{"compound": "monoclinic GeNi4PtSi2Ti4", "space_group": "Pm, #6", "method": "DFT (r2SCAN)", "Ti2Ni2GeSi–Ti2Ni2PtSi mixing energy (P21/m endmembers as reference) [meV per atom]": 17.62}